Computed values

| compound | case | method | remark | electron-impact ionization rate constant (Maxwellian EEDF, T_e = 2 eV) [m³/s] | electron-impact ionization rate constant (Maxwellian EEDF, T_e = 3 eV) [m³/s] | electron-impact ionization rate constant (Maxwellian EEDF, T_e = 5 eV) [m³/s] | electron-impact ionization rate constant (Maxwellian EEDF, T_e = 10 eV) [m³/s] |
|---|---|---|---|---|---|---|---|
| gaseous HfS2 | name: hafnium disulfide | binary-encounter-Bethe (BEB) theory on Hartree-Fock orbitals with an ωB97M-V threshold | not checked against measurements; Hartree-Fock's electronic state may differ from DFT's | 1.1e-15 | 6.9e-15 | 3.4e-14 | 1.4e-13 |
| gaseous ReO2Me | name: methyldioxorhenium | binary-encounter-Bethe (BEB) theory on Hartree-Fock orbitals with an ωB97M-V threshold | not checked against measurements; Hartree-Fock's electronic state may differ from DFT's | 1.9e-16 | 1.5e-15 | 1e-14 | 5.8e-14 |
| gaseous CoH2F | name: fluorodihydridocobalt | binary-encounter-Bethe (BEB) theory on Hartree-Fock orbitals with an ωB97M-V threshold | not checked against measurements; its ionization threshold is unsure; Hartree-Fock's electronic state may differ from DFT's; a ground state's spin is unsure; a species has a lower, rearranged form | 7.1e-17 | 6.5e-16 | 4.8e-15 | 2.8e-14 |
| gaseous SiCl2(AsH3) | name: (arsine)dichlorosilicon | binary-encounter-Bethe (BEB) theory on Hartree-Fock orbitals with an ωB97M-V threshold | not checked against measurements | 5.7e-16 | 4e-15 | 2.4e-14 | 1.1e-13 |
| gaseous WCl5(NCMe) | name: (acetonitrile)pentachlorotungsten | binary-encounter-Bethe (BEB) theory on Hartree-Fock orbitals with an ωB97M-V threshold | not checked against measurements; its ionization threshold is unsure; Hartree-Fock's electronic state may differ from DFT's | 5e-16 | 4.4e-15 | 3.1e-14 | 1.7e-13 |
| gaseous BMe2(OAc) | name: (acetato)dimethylborane | binary-encounter-Bethe (BEB) theory on Hartree-Fock orbitals with an ωB97M-V threshold | not checked against measurements | 1.4e-16 | 1.5e-15 | 1.3e-14 | 8e-14 |
| gaseous SnH(OMe)2 | name: hydridodimethoxotin | binary-encounter-Bethe (BEB) theory on Hartree-Fock orbitals with an ωB97M-V threshold | not checked against measurements | 3.2e-16 | 2.4e-15 | 1.5e-14 | 8.1e-14 |
| gaseous FeI(CO)3 | name: tricarbonyliodoiron | binary-encounter-Bethe (BEB) theory on Hartree-Fock orbitals with an ωB97M-V threshold | not checked against measurements; Hartree-Fock's electronic state may differ from DFT's; a ground state's spin is unsure | 7.1e-16 | 4.5e-15 | 2.4e-14 | 1.1e-13 |
| gaseous SnH3(OH) | name: trihydrido(hydroxo)tin | binary-encounter-Bethe (BEB) theory on Hartree-Fock orbitals with an ωB97M-V threshold | not checked against measurements | 1.3e-16 | 1.2e-15 | 8.5e-15 | 4.6e-14 |
| gaseous LaH(vinyl)2 | name: hydridodivinyllanthanum | binary-encounter-Bethe (BEB) theory on Hartree-Fock orbitals with an ωB97M-V threshold | not checked against measurements; Hartree-Fock's electronic state may differ from DFT's | 1e-15 | 6.3e-15 | 3.2e-14 | 1.4e-13 |
| gaseous Sn(NCO)4 | name: tetrakis(isocyanato)tin | binary-encounter-Bethe (BEB) theory on Hartree-Fock orbitals with an ωB97M-V threshold | not checked against measurements | 1.3e-16 | 1.5e-15 | 1.3e-14 | 8.8e-14 |
| gaseous CoF2 | name: cobalt difluoride | binary-encounter-Bethe (BEB) theory on Hartree-Fock orbitals with an ωB97M-V threshold | not checked against measurements; Hartree-Fock's electronic state may differ from DFT's | 2.3e-17 | 2.9e-16 | 2.8e-15 | 2.1e-14 |
| gaseous Rh(hfac)(C2H4) | name: (ethylene)(hexafluoroacetylacetonato)rhodium | binary-encounter-Bethe (BEB) theory on Hartree-Fock orbitals with an ωB97M-V threshold | not checked against measurements; Hartree-Fock's electronic state may differ from DFT's | 7e-16 | 4.5e-15 | 2.6e-14 | 1.4e-13 |
| gaseous SiH2=NH | name: silanimine | binary-encounter-Bethe (BEB) theory on Hartree-Fock orbitals with an ωB97M-V threshold | not checked against measurements | 2e-16 | 1.5e-15 | 9.5e-15 | 4.7e-14 |
| gaseous SiS | name: silicon monosulfide | binary-encounter-Bethe (BEB) theory on Hartree-Fock orbitals with an ωB97M-V threshold | not checked against measurements | 3.6e-16 | 2.7e-15 | 1.6e-14 | 6.8e-14 |
| gaseous As(OMe)2 | name: dimethoxoarsenic | binary-encounter-Bethe (BEB) theory on Hartree-Fock orbitals with an ωB97M-V threshold | not checked against measurements | 3.9e-16 | 2.5e-15 | 1.5e-14 | 7.6e-14 |
| gaseous Sn(O)H | name: hydridooxotin | binary-encounter-Bethe (BEB) theory on Hartree-Fock orbitals with an ωB97M-V threshold | not checked against measurements; its ionization threshold is unsure | 2.6e-16 | 1.8e-15 | 1e-14 | 4.6e-14 |